Compound, Space group, Case, Method, Remark, Result
CrAsS4, C2/m, -, r²SCAN+rVV10, -, K0 33 GPa
InAl₄P₄As, "Imm2, no. 44", -, HSEsol+SOC, doubtful, reciprocal of the direction-averaged inverse hole effective mass 0.344 m₀
Hf2CrIn, P4/mmm, "Sn substituting for In, 1 in 8", HISS, -, "near-Fermi-level density of states (DOS, window half-width ≈ 0.4 eV) 0.324 states/eV per atom"
BaBi₂O₄, "C2/m, no. 12", -, r²SCAN+rVV10, doubtful: it includes the strain energy of another functional's geometry, E_form -1.91 eV atom⁻¹
PdTeI, P42/mmc, "Co substituting for Pd, 1 in 8", r²SCAN+rVV10, -, "near-Fermi-level density of states (DOS, window half-width ≈ 0.4 eV) 0.273 states/eV per atom"
Sr₂PdIn₂Sn₄ (101) surface, "I4/mmm, no. 139", 17.0 Å film, HSE06, doubtful: it includes the strain energy of another functional's geometry, surface formation energy 0.51 J/m^2
PdAl2, Fm-3m, "Li substituting for Al, 1 in 32", HSE06, doubtful, substitution energy 0.86 eV
FrCuAs (010) surface, "C2/m, no. 12", 6.2 Å film, HSE06, -, electron affinity 2.86 eV
Co2HfSi2, I4/mmm, "Pt substituting for Co, 1 in 10", vdW-DF2, -, substitution energy 0.23 eV
InAlAsSb, "P4̄m2, no. 115", "point defect V_As⁰, 32-atom cell, from the pure elements", PET-OMat-S (machine-learned potential), -, formation energy 2.60 eV
MgBi₂O₄ (010) surface, "C2/m, no. 12", 8.4 Å film, LDA, -, calculated bandgap 2.11 eV
ZnP₂O₄H₄, "Pmma, no. 51", "point defect Cl_O (2-fold site), 1 in 16", SevenNet-0+D3(BJ) (machine-learned potential), -, substitution energy 1.78 eV